{"compound": "TaSi2", "space_group": "P6_222", "system": "H at a vacancy trap on the Ta sublattice", "method": "r2SCAN meta-GGA", "remark": "not checked against measurements", "log₁₀ cv for 50% H trapping at 100 °C (cv in vacancies per host atom)": -8.8, "log₁₀ cv for 50% H trapping at 400 °C (cv in vacancies per host atom)": -5.2, "log₁₀ cv for 50% H trapping at 800 °C (cv in vacancies per host atom)": -3.6}